- *IrO2 → *IrO + *O over Ir(111): r2SCAN+rVV10//rev-vdW-DF2 (remark: this method puts whole depositions too far uphill) energy change of the surface reaction, each species adsorbed on its own -0.46 eV
- the reaction cyclo[C(CHCH)CHCHCHCH]* → cyclo[C(CHC)CHCHCHCH]* + H* on Ru(10-11): optB88-vdW//rev-vdW-DF2 (remark: not checked against measurements) energy change of the surface reaction, each species adsorbed on its own -0.33 eV
- W(110) (clean surface), reaction CF3COOH → C2OF3* + O* + H* (in which further bonds part too), 1.13 nm² cell: RPBE//r2SCAN+rVV10 (remark: not checked against measurements; other bonds change too) ΔE_rxn (separated reactants → adsorbed products, surface annealed) -3.38 eV
- decomposition of adsorbed cyclo[CH2CH2CH2CH2CH2CH2CHCH] to adsorbed cyclo[CH2CH2CH2CHCH2CH2CHCH] and adsorbed H on Si-terminated IrSi(011) (cell axes b < a < c): r2SCAN+rVV10//rev-vdW-DF2 (remark: not checked against measurements) energy change of the surface reaction, each species adsorbed on its own -0.46 eV
- non-crystalline Al2O3 with 7.2 surface OH groups per square nanometer, reaction O-H* + IMe → O* and (IMe·H)* (IMe = 1,3-dimethylimidazol-2-ylidene), 1.11 nm² cell: ωB97M-V//r2SCAN+rVV10 (remark: not checked against measurements; one patch of a glass that a learned potential made; the slab has a lower form) reaction energy with the products still adsorbed, referenced to the separated reactants -1.77 eV
- the reaction Ta(NH2)F* → Ta(NH)F* + H* on N-terminated ε-TaN(10-11): r2SCAN+rVV10//rev-vdW-DF2 (remark: this method puts whole depositions too far uphill) energy change of the surface reaction, each species adsorbed on its own -0.98 eV
- amorphous SiO2 with Si-bound CH3 groups at an areal density of 4.1 nm⁻², reaction Ru(tmm)(CO)3 → Ru(tmm)(CO)2* + CO (Ru(tmm)(CO)3 = tricarbonyl(trimethylenemethane)ruthenium), 1.45 nm² cell: optB88-vdW//r2SCAN+rVV10 (remark: not checked against measurements; may include the release of crowding strain; one patch of a glass that a learned potential made; the slab may have a lower form) reaction energy with the products still adsorbed, referenced to the separated reactants 0.67 eV, overall reaction energy, separated reactants to separated products 0.97 eV, energy cost of desorbing the volatile by-product 0.31 eV
- (0001) surface of β-Si3N4 with 6.0 NH2 nm⁻² and 6.0 NH nm⁻², etch step (*N)SiF3 + NH3(g) → *NH + SiF3(NH2)(g) (NH3 breaking the last Si-N back bond; once the site has reacted with 2 HF), 1.50 nm² cell: rev-vdW-DF2//r2SCAN+rVV10 (remark: not checked against measurements; the by-product is still bonded) reaction energy to the adsorbed products, referenced to the separated reactants, excluding desorption -0.27 eV, energy of the desorbed gaseous product relative to its adsorbed state 0.37 eV
- O-assisted acetylacetonate decomposition (acac* + O* → CH3C(O)CHC(CH2)O* + OH*) on Mo(321), acac: acetylacetonate: rev-vdW-DF2 (remark: not checked against measurements) energy change of the surface reaction, each species adsorbed on its own 0.14 eV
- reaction Co(EtCp)* + H* → Co* + EtCpH* on Co(0001), EtCpH: 1-ethylcyclopentadiene: rev-vdW-DF2 (remark: this method puts whole depositions too far uphill) energy change of the surface reaction, each species adsorbed on its own 0.81 eV
- SiBr2I* → SiBr2* + I* on Si-terminated TiSi(210) (b < c < a): rev-vdW-DF2 (remark: not checked against measurements) energy change of the surface reaction, each species adsorbed on its own -0.19 eV
- *CO2 → *CO + *O over Ni(111): rev-vdW-DF2 (remark: not checked against measurements) energy change of the surface reaction, each species adsorbed on its own -1.13 eV